Computed values

transition-state theory on r2SCAN+rVV10 predicts that the reaction O-H* + Ru(EtCp)(dmpd) → O-Ru(EtCp)* + Hdmpd (Ru(EtCp)(dmpd) = (2,4-dimethylpentadienyl)(ethylcyclopentadienyl)ruthenium) on amorphous MoO₃ with 4.1 OH/nm² (model of the native oxide on Mo) (at a gas pressure of 10 Pa, in a 1.46 nm² simulation cell) (remark: this method missed its lab check on sticking probabilities; an upper limit; from a constrained structure, not a true saddle; one patch of a glass that a learned potential made; with estimated vibrations) has a log10 of the reactive sticking coefficient at 250 °C of -1.4.
HSE06-D3(BJ)//r2SCAN+rVV10 predicts that tetrakis(dimethylamido)hafnium adsorbed on a full inhibitor layer of 1-hexyne (bound by BuCCH + OH* → C6H9* + H2O; 5.0 per nm²) on a-HfO₂ (6.7 OH/nm²) (A = 1.19 nm² per cell) (remark: not checked against measurements; one patch of a glass that a learned potential made) has a non-dissociative adsorption energy (negative if bound) of -0.78 eV.
transition-state theory on HSE06-D3(BJ)//r2SCAN+rVV10 gives MoCl5 adsorbed on Si(100)-(2×1) with one Si–OH and one Si–H per dimer and all Si–OH sites along the same edge of the row (A = 1.18 nm² per cell) (remark: not checked against measurements; a lower, reacted state exists; includes a surface proton's move) an activation energy for molecular desorption from the Arrhenius equation at 250 °C of 1.78 eV, a log10 of the rate coefficient for molecular desorption in s⁻¹ at 150 °C of -2.0, a log10 of the rate coefficient for molecular desorption in s⁻¹ at 250 °C of 2.1, a log10 of the rate coefficient for molecular desorption in s⁻¹ at 350 °C of 4.8 and a log10 of the rate coefficient for molecular desorption in s⁻¹ at 450 °C of 6.8.
r2SCAN+rVV10 gives the reaction Al(iBu)3 → C12H26Al* + H* (by C-H scission; Al(iBu)3 = triisobutylaluminium) at a full inhibitor layer of aniline (bound by aniline → C6H6N* + ½ H2; 5.4 per nm²) on bare Cu(111) slab (A = 1.48 nm² per cell) (remark: not checked against measurements; a surface atom is drawn up, over an unknown barrier; an unconfirmed saddle) an ETS − E(separated reactants) of 1.61 eV, an activation barrier from the adsorbed state of 2.28 eV and a transition-state energy difference between the inhibited and uninhibited surfaces (inhibited − uninhibited, each at its best site) of 2.54 eV.